Calculated properties

## Y$_{3}$IrPdAgIn$_{3}$ (P3)
hybrid DFT (HSE06) results
mean density of states in a window of roughly ±0.4 eV centred on E$_{F}$: 0.431 states/eV per atom

## In$_{2}$PSb (P$\bar{3}$m1)
hybrid DFT (HSE06) results
mean density of states in a window of roughly ±0.4 eV centred on E$_{F}$: 0.352 states/eV per atom

## W$_{2}$MoVSe$_{8}$ (Pmm2), neutral W-site vacancy (site 2 of 2), supercell of 24 atoms
DFT (r2SCAN) results
remark: doubtful: a missing or small moment may come from starting with too little spin, or none
mean density of states in a window of roughly ±0.4 eV centred on E$_{F}$: 0.607 states/eV per atom

## RhPt2B (Pmmn)
rev-vdW-DF2 results
mean density of states in a window of roughly ±0.4 eV centred on E$_{F}$: 0.707 states/eV per atom

## Cr3Si-type Nb$_{3}$Pt
r2SCAN+rVV10 results
mean density of states in a window of roughly ±0.4 eV centred on E$_{F}$: 1.050 states/eV per atom

## Ti4AuC2As (P-6m2), Ag substituting for Au, 1 in 4
hybrid DFT (HSE06) results
mean density of states in a window of roughly ±0.4 eV centred on E$_{F}$: 0.484 states/eV per atom

## Rh$_{7}$In$_{3}$ (P$\bar{1}$)
rev-vdW-DF2 results
mean density of states in a window of roughly ±0.4 eV centred on E$_{F}$: 1.114 states/eV per atom

## La$_{2}$Rh$_{4}$AgAs$_{3}$ (C222), substitutional Pd impurity at the Rh site (site 2 of 3), on 1 of 12 sublattice sites
DFT (r2SCAN) results
mean density of states in a window of roughly ±0.4 eV centred on E$_{F}$: 0.543 states/eV per atom

## Heusler ScCu$_{2}$Ga, substitutional Hf impurity at the Sc site, on 1 of 8 sublattice sites
DFT (r2SCAN) results
mean density of states in a window of roughly ±0.4 eV centred on E$_{F}$: 0.293 states/eV per atom

## Ru$_{3}$Rh (P6$_{3}$/mmc), substitutional Cu impurity at the Ru site, on 1 of 18 sublattice sites
r2SCAN+rVV10 results
mean density of states in a window of roughly ±0.4 eV centred on E$_{F}$: 0.893 states/eV per atom

## ScRhCu$_{2}$ (P4/mmm), substitutional Ru impurity at the Rh site, on 1 of 8 sublattice sites
r2SCAN+rVV10 results
mean density of states in a window of roughly ±0.4 eV centred on E$_{F}$: 0.178 states/eV per atom

## ZrSi$_{2}$ (C2/c)
r2SCAN+rVV10 results
mean density of states in a window of roughly ±0.4 eV centred on E$_{F}$: 0.253 states/eV per atom

## C54-TiSi$_{2}$, substitutional Mg impurity at the Si site, on 1 of 24 sublattice sites
BEEF-vdW results
mean density of states in a window of roughly ±0.4 eV centred on E$_{F}$: 0.427 states/eV per atom

## CrPd$_{5}$Te (P4/mmm), substitutional P impurity at the Te site, on 1 of 4 sublattice sites
r2SCAN+rVV10 results
remark: not the ground state
mean density of states in a window of roughly ±0.4 eV centred on E$_{F}$: 0.712 states/eV per atom
spin polarization around the Fermi energy: 62.20 %
net spin magnetisation per cell: 15.56 μ_B
maximum local spin moment: 3.668 μ_B

## SnPbSi$_{4}$CGe$_{5}$ (R3)
vdW-DF-cx results
mean density of states in a window of roughly ±0.4 eV centred on E$_{F}$: 0.195 states/eV per atom

## Cr$_{23}$C$_{6}$ (Fm$\bar{3}$m)
mBEEF results
mean density of states in a window of roughly ±0.4 eV centred on E$_{F}$: 0.754 states/eV per atom